DFT-HSE06 predicts that the (100) facet of TlZnPO₄ (thallium zinc phosphate) (No. 4) (outermost layer Tl, subsurface O, from the bulk band edges) has an ionization potential of 7.0 eV.
r2SCAN with HSE06 band edges predicts that Al on Si's site in clinopyroxene ZnSiO3 (C2/c) (remark: further charges may be stable) has a transition level above valence band (0/-1) of 1.67 eV and a transition level below conduction band (0/-1) of 3.88 eV.
DFT-r2SCAN gives the (100) facet of Ti₂NbBi (No. 123) (outermost layer a half layer of NbBi, subsurface 2 Ti) an outer atoms move out from slab middle (Nb) of -0.44 Å and an outer atoms move out from slab middle (Bi) of 0.15 Å.
r2SCAN with HSE06 band edges predicts that a Sm atom occupying a Hg lattice site (Sm(Hg)) in CuHg₂AlS₄ (No. 82) (Wyckoff position 2c at (0, 0.5, 0.25)) (remark: 4f levels left out) has a transition level above valence band (+1/0) of 1.33 eV and a transition level below conduction band (+1/0) of 0.01 eV.
r2SCAN+U gives the (001) facet of NaFeF₃ (sodium iron trifluoride) (No. 63) (outermost layer F, subsurface Fe, from the bulk band edges) an electron affinity of 2.4 eV.
DFT-HSE06 gives a random alloy of Ta₁.₅Sb₀.₅O₅ (No. 15) a calculated band gap of 4.3 eV.
DFT-r2SCAN gives the (0001) surface of BiRu2O6 (P-31m) (ending in 3 O over 2 Ru, from the bulk band edges) an ionization potential of 7.9 eV.
DFT-HSE06 gives a Hf atom occupying a Tb lattice site (Hf(Tb)) in α-terbium(III) sulfide (Wyckoff position 4c at (0.01, 0.25, 0.19)) (remark: 4f levels left out) a transition level above valence band (+1/0) of 1.30 eV and a transition level below conduction band (+1/0) of 0.02 eV.